Simulation summary

VNbO4 (space group P-4m2) | TPSS | magnetization M 0.33 μB per atom
Fe2ScY5O2 (space group No. 38), constrained to the Y5ScGa2O2 lattice | r2SCAN meta-GGA | magnetization M 0.32 μB per atom
Co3Ir (space group No. 12) | GGA-PBEsol | magnetization M 1.14 μB per atom
CoIrLu2 (space group No. 123), constrained to the Sc2IrCo lattice | revTPSS | magnetization M 0.10 μB per atom
In2NiCo (space group No. 156) | rSCAN (remark: doubtful: it relaxed to a cell whose proportions differ from the given one's by over 8%) | magnetization M 0.56 μB per atom
TiAg (space group Pm-3m) | GGA-PBEsol | magnetization M 0.49 μB per atom
Sr3MnFeO7 (space group I4mm) | r2SCAN meta-GGA | magnetization M 0.57 μB per atom
NbTiVS6 (space group No. 8) | TM | magnetization M 0.22 μB per atom